When interstitial O near the a-SiO2/a-InGaZnO4 interface (1.8 Å from interface 1 in a-SiO2, bonded to 2 Si for q = +2 and to 2 Si for q = -2) is calculated with DFT (r2SCAN) (remark: one site in one model; one charge is only metastable; includes a wider rearrangement of the stack; the defect moves or rebonds away from this site; not converged with the cell's size; the same calculation in HSE06 missed its lab check), the +1/0 trap level above the valence band edge of amorphous InGaZnO4 is -0.06 eV.

When MgCp2 adsorbed on amorphous Al2O3 with 7.2 F per nm² (intact molecule, surface coverage 0.90 nm^-2) is calculated with rev-vdW-DF2//r2SCAN+rVV10 (remark: not checked against measurements; partly dissociated, with a bond stretched by over 18%; one small patch, and a learned potential made the glass; the surface is metastable, as it has a lower form; a bond of the surface opens), the energy of adsorption, negative when adsorption is favorable is -1.65 eV.

We ran rev-vdW-DF2//r2SCAN+rVV10 on the removal of one surface atom as W(g) on initially bare W(110), after adsorbing 3.5 N per nm² (0.85 nm² cell) (remark: not checked against measurements; an upper bound) and found that its lowest removal energy found among the sites, with any ligands supplied by the surface is 9.75 eV.

When Si diffusion along the Σ11 (113)[1-10] symmetric tilt grain boundary in bcc Mo is calculated with DFT (PBEsol) (remark: the same calculation in r2SCAN missed its lab check), the Em(Si_Mo–V_Mo) along [1-10] is 1.61 eV, the Em(Si_Mo–V_Mo) along [33-2] is 2.39 eV, the migration energy of the Si interstitial or interstitialcy along [1-10] is 1.02 eV and the migration energy of the Si interstitial or interstitialcy along [33-2] is 2.40 eV.

We ran DD-PBE0 on O-site vacancy in 5:1 In:La amorphous oxide (cation atomic ratio) (averaged over sites) (remark: a learned potential made the glass; not checked against measurements; some of its traps are shallow in r2SCAN, and may ionise in a larger cell; at some sites another trap is over 1 eV lower) and found that its (2+/0) CTL below the CBM is -0.11 eV, its E_CBM − ε(+2/0), with any energy-lowering hop made in each charge state is -0.20 eV and its EC − ε(+2/0), both charge states at one site is 0.02 eV.

When the vapor-phase conversion of Sn(CH3)4 to Sn(CH3C(O)O)(CH3)3 by protonolysis with CH3C(O)OH (byproduct CH4) is calculated with transition-state theory with Eckart tunneling on r2SCAN-D4//ωB97X-D3(BJ) (remark: the same calculation in ωB97M-V missed its lab check on rates), the log10 of the high-pressure-limit rate constant (cm³ molecule⁻¹ s⁻¹) at 100 °C is -25.6, the log10 of the high-pressure-limit rate constant (cm³ molecule⁻¹ s⁻¹) at 200 °C is -23.3, the log10 of the high-pressure-limit rate constant (cm³ molecule⁻¹ s⁻¹) at 300 °C is -21.7 and the log10 of the high-pressure-limit rate constant (cm³ molecule⁻¹ s⁻¹) at 400 °C is -20.6.

When a recoiling S atom in MoS2 (molybdenum disulfide) (2H, 3-fold Mo-coordinated PKA, 150 atoms, T = 0 K, r2SCAN+rVV10 lattice constants, PKA direction [0.7 0.3 -1 0.48] at 31° to a bond, impact parameter 0.8 Å on the S atom 4.4 Å ahead) is calculated with r2SCAN molecular dynamics, the peak displacement of the struck atom (6.91 eV recoil) is 0.79 angstrom, the peak displacement of the struck atom (11.9 eV recoil) is 1.01 angstrom, the peak displacement of the struck atom (20.6 eV recoil) is 2.25 angstrom, the peak displacement of the struck atom (24.8 eV recoil) is 2.22 angstrom, the peak displacement of the struck atom (29.7 eV recoil) is 2.51 angstrom and the peak displacement of the struck atom (35.7 eV recoil) is 2.85 angstrom.

We ran HSE06 (relaxed in HSE06) on substitutional F at the O site in a-InGaZnO with In:Ga:Zn = 2:3:1 (O site, original bond lengths Ga–O 1.86 Å, Zn–O 2.05 Å, In–O 2.10 and 2.30 Å, EF at the CBM, referenced to ½F2 and ½O2) (remark: a learned potential made the glass; not checked against measurements; one site in one model) and found that its E_f (q = +1) is -0.86 eV.

When the gas-phase protolysis Hf(CH3O)(OH)3 + H2O → Hf(OH)4 + CH3OH is calculated with transition-state theory with Eckart tunneling on r2SCAN-D4//ωB97X-D3(BJ) (remark: the same calculation in ωB97M-V missed its lab check on rates; overstated, as the saddle lies below the reactants), the log10 of the high-pressure-limit rate constant (cm³ molecule⁻¹ s⁻¹) at 100 °C is -12.0, the log10 of the high-pressure-limit rate constant (cm³ molecule⁻¹ s⁻¹) at 200 °C is -12.5, the log10 of the high-pressure-limit rate constant (cm³ molecule⁻¹ s⁻¹) at 300 °C is -12.8 and the log10 of the high-pressure-limit rate constant (cm³ molecule⁻¹ s⁻¹) at 400 °C is -12.9.

We ran DFT (r2SCAN) on Ge on Si's site next to Mg on Si's site in alpha-quartz SiO2 (P3221) (in its lowest form at each charge) (remark: not checked against measurements) and found that its relaxation volume in charge state -1 with the Fermi level at the valence band maximum is 17.5 Å³ and its relaxation volume ΔV_rel of the -1 charge state, Fermi energy at the conduction band edge is 2.6 Å³.

We ran RPBE + harmonic transition-state theory on rescaled rev-vdW-DF2 geometries and vibrations on outward diffusion of O at the Sc-terminated ScSi(010) surface (axes c < a < b, the most weakly bound atom of an adsorbed layer of 10.3 O atoms/nm² (6 per cell), with the others left on the surface, from its most stable site 2.15 to 4.3 Å deep to that up to 2.15 Å deep) (remark: not checked against measurements; a whole plane shifted sideways, so it may depend on the slab's size; the saddle leads to a state with a displaced host atom) and found that its common logarithm of the first-order rate constant (s⁻¹) at 200 °C is 6.0, its common logarithm of the first-order rate constant (s⁻¹) at 300 °C is 7.2 and its common logarithm of the first-order rate constant (s⁻¹) at 400 °C is 8.0.

When a Zn atom (bonded to 5 O; 2.49 Å from the defect) at interstitial H (charge +1; as a hydroxyl; nearest metals Zn at 2.3 Å, Ga at 2.5 Å, Zn at 2.5 Å, In at 2.7 Å and Ga at 2.9 Å) in amorphous 2:1:2 indium-gallium-zinc oxide is calculated with HSE06 on r2SCAN geometries (remark: such values missed their lab check; a learned potential made the glass), the ⁶⁷Zn C_Q is 27.8 MHz.

We ran dielectric-dependent range-separated hybrid r2SCAN on substrate-free 1L-GaS with one adsorbed In atom and found that its preferred charge state when the Fermi level lies at the middle of the band gap is 1 e, its highest stable charge state is 1 e and its most negative stable charge state is -1 e.

When Ru65Ti35 (amorphous) (prepared by the melt-quenching technique) is calculated with r2SCAN on PBEsol geometries (remark: one sample is partly crystalline; a learned potential made the glass), the density of states at the Fermi level is 0.82 states/(eV atom).

When the surface reaction NH3(ads) + I(ads) → NH2(ads) + HI(ads) on Co/Si-terminated CoSi2(110) is calculated with rev-vdW-DF2 (remark: not checked against measurements), the ΔE_rxn (species adsorbed separately) is 0.97 eV.

When a parallel bilayer of CdCl2 on SnSe2 in AbC AbC stacking (sites lettered from the bottom, anions in capitals, strained to a common lattice) is calculated with r2SCAN+rVV10 (remark: not checked against measurements), the interlayer spacing d (between the facing atomic planes) is 3.129 angstrom, the change in electrostatic potential from the bottom vacuum to the top vacuum is 73.6 mV, the frequency of the shearing vibration between rigid layers is 14.8 cm⁻¹, the ω_LBM (rigid layers) is 28.4 cm⁻¹ and the electron transfer from the bottom layer to the top layer is -2.03 ×10¹² cm⁻².

We ran DD-PBE0 on HSE06 geometries on Si on Hf's site next to Zr on Hf's site in HfO2 (Pca21) (charge +1, spin 1/2, about C1 symmetry, nucleus: Hf with 7 O at 2.10 to 2.24 Å, 3.62 Å from the atom with the most spin) (remark: the electron may be partly the host's own) and found that its atomic spin population (Voronoi partitioning) is -0.001 electrons.

When the Cu(Ga)–N(As) center in GaAs (gallium arsenide) (charge -2, C3v symmetry, local vibrational mode: the highest of 2, 2-fold degenerate) is calculated with RPBE at r2SCAN's lattice, the ω_harm (64-site cell, 1 k-point) is 512 cm⁻¹.

We ran PBEsol ΔSCF on r2SCAN+rVV10 geometries on a surface Rh atom (bonded to 9 Rh, and to Ru of the adsorbate; level with the adsorbate-free surface's top heavy atom; one of 3 alike) beside reacted RuCp2 (split into C5H5Ru (on Rh) and C5H5 (on Rh)) on bare Rh(111) (coverage 1.01 per nm²) (remark: its lab check passed, but had no case like this; other products may be lower) and found that its binding energy of the Rh 3d5/2 photoemission line (zero at the Fermi level, calibrated using one measured line) is 307.04 eV and its Rh 3d5/2 BE shift from the substrate signal is -0.17 eV.

We ran PBEsol ΔSCF on HSE06 geometries on an O atom (bonded to 3 Zr at 2.12 to 2.25 Å; 2.8 Å from the defect's centre; 4.2 Å into the amorphous ZrO2 from the interface) at an O vacancy (charge 0; 5.5 Å into the amorphous ZrO2 from the interface) in a stack of amorphous ZrO2 on an amorphous Al2O3 substrate (remark: atoms' shifts narrowly missed their lab check; one small model of the interface) and found that its O 1s chemical shift relative to the same atom in the absence of the defect is -0.28 eV, its ΔEB^initial(O 1s) vs. the same atom without the defect is -0.28 eV and its core-hole screening contribution to the O 1s shift with respect to the same atom in the absence of the defect is 0.00 eV.

When a P vacancy near the interface of pseudomorphic In0.5Ga0.5As on InP(001) (2.3 Å into the InP from interface 1) is calculated with HISS (remark: one site in one model; a metastable level in HSE06; the same calculation in HSE06 missed its lab check), the thermodynamic charge transition level ε(+3/+2) referenced to the In0.5Ga0.5As valence band maximum is 0.14 eV and the thermodynamic charge transition level ε(0/-1) referenced to the In0.5Ga0.5As valence band maximum is 0.76 eV.

When an O atom (in C9H21O3Ti; bonded to C and Ti, and to Zn of the surface) of the adsorbed product of the step O-H* + Ti(OiPr)4 → O-Ti(OiPr)3* + iPrOH on hydroxylated (0001) surface of wurtzite ZnO with 5.6 bridging OH groups per nm² (adsorbed at a surface density of 0.92 × 10¹⁴ per cm²) is calculated with r2SCAN+rVV10 (remark: the slab has an unscreened polarization field; the product may have lower forms), the bond distance R(O–C) is 1.43 angstrom, the bond distance R(O–Ti) is 2.04 angstrom, the O–Zn bond length to the surface is 1.98 angstrom and the height above the topmost non-hydrogen atom of the adsorbate-free surface is 0.7 angstrom.

When S trapped at a vacancy of Ti in orthorhombic TiSi2 (titanium disilicide) (Cmcm) (S at a site neighboring 8 Si) is calculated with RPBE on rescaled r2SCAN geometries (remark: not checked against measurements), the binding energy of interstitial sulfur to the vacancy excluding ZPE (positive for attraction) is 2.86 eV and the S–vacancy binding energy (relative to interstitial S, positive for attraction, with r2SCAN ZPE correction) is 2.89 eV.

When the etch step (*Ge)2(*SiF)GeF → (*Ge)2GeF2 + *Si (F moving from its neighbour; once the site has reacted with 1 F2) on bare Si0.5Ge0.5(100) with buckled dimers (p(2×2)) (1.22 nm² surface cell) is calculated with r2SCAN+rVV10 (remark: not checked against measurements; one random arrangement of the alloy), the reaction energy is 2.39 eV and the reaction energy (to the product, at the best site found) is 2.33 eV.